Simulation summary

NaLuSiO4 (Pnma, orthorhombic) | r2SCAN | mean atomic volume 12.7 A^3/atom
Si16C15N (Cm, monoclinic) | r2SCANh | mean atomic volume 10.3 A^3/atom
Cs2PbC14Bi6 (P1, triclinic) | r2SCAN+rVV10 | mean atomic volume 23.1 A^3/atom
Sc2SbSe (Pbam, orthorhombic) | r2SCAN | mean atomic volume 23.4 A^3/atom
Mg2Ta2V2O9 (P-3c1) | HSE06 | mean atomic volume 10.9 A^3/atom
Hf3ZrC3N (R3m, rhombohedral) | r2SCAN | mean atomic volume 12.4 A^3/atom
Cd15ZnSe15S17 (R3, rhombohedral) | r2SCAN | mean atomic volume 22.7 A^3/atom
Ti2NS2 (P-3m1) | r2SCAN | mean atomic volume 15.2 A^3/atom